## gaseous CoCp(CO)(PH3)⁻, doublet, anion of: carbonyl(cyclopentadienyl)(phosphine)cobalt
ωB97X-D3(BJ) results
shortest Co-C distance (center to ligand): 1.766 Å
longest Co-C distance (center to ligand): 2.297 Å
Co-P distance: 2.170 Å
C-Co-Cp angle: 138 degrees
C-Co-P angle: 95 degrees
Cp-Co-P angle: 127 degrees

## gaseous CoMe(CO)4
PBE0-D3(BJ) results
shortest Co-C distance (centre to ligand): 1.779 Å
longest Co-C distance (centre to ligand): 2.048 Å
intrinsic atomic orbital charge on the central Co: 0.68 e
Bader charge on the central Co: 0.62 e

## gaseous Co(MeCp)(CO)2
PBE0-D3(BJ) results
shortest Co-C distance (centre to ligand): 1.721 Å
longest Co-C distance (centre to ligand): 2.093 Å
intrinsic atomic orbital charge on the central Co: 0.65 e
Bader charge on the central Co: 0.59 e

## gaseous CoEt(CO)4
PBE0-D3(BJ) results
shortest Co-C distance (centre to ligand): 1.775 Å
longest Co-C distance (centre to ligand): 2.073 Å
intrinsic atomic orbital charge on the central Co: 0.68 e
Bader charge on the central Co: 0.61 e

## gaseous Co(CO)3(NO)⁺, doublet, cation of: tricarbonyl(nitrosyl)cobalt
ωB97X-D3(BJ) results
shortest Co-C distance (center to ligand): 1.972 Å
longest Co-C distance (center to ligand): 1.993 Å
Co-N distance: 1.811 Å
smallest C-Co-C angle: 98 degrees
largest C-Co-C angle: 103 degrees
smallest C-Co-N angle: 99 degrees

## gaseous CoCp(CO)(PH3), name: carbonyl(cyclopentadienyl)(phosphine)cobalt
ωB97X-D3(BJ) results
shortest Co-C distance (center to ligand): 1.729 Å
longest Co-C distance (center to ligand): 2.111 Å
Co-P distance: 2.100 Å
C-Co-Cp angle: 136 degrees
C-Co-P angle: 93 degrees
Cp-Co-P angle: 132 degrees

## gaseous Co(C2H4)(CO)2(NO)
PBE0-D3(BJ) results
shortest Co-C distance (centre to ligand): 1.785 Å
longest Co-C distance (centre to ligand): 2.136 Å
Co-N distance (centre to ligand): 1.669 Å
intrinsic atomic orbital charge on the central Co: 0.75 e
Bader charge on the central Co: 0.71 e

## gaseous CoCp(NH3)⁻, quartet, in loosely held pieces, anion of: ammine(cyclopentadienyl)cobalt
ωB97X-D3(BJ) results
remark: a structure keeps a stray imaginary mode; the ion is at best metastable
shortest Co-C distance: 2.362 Å
Co-N distance: 5.395 Å

## gaseous Co(MeCp)(C2H4)2
PBE0-D3(BJ) results
shortest Co-C distance (centre to ligand): 2.000 Å
longest Co-C distance (centre to ligand): 2.089 Å
intrinsic atomic orbital charge on the central Co: 0.87 e
Bader charge on the central Co: 0.66 e

## gaseous Co(allyl)⁻, quartet, anion of: (allyl)cobalt
ωB97X-D3(BJ) results
remark: a ground state's spin is unsure
shortest Co-C distance (center to ligand): 2.039 Å
longest Co-C distance (center to ligand): 2.224 Å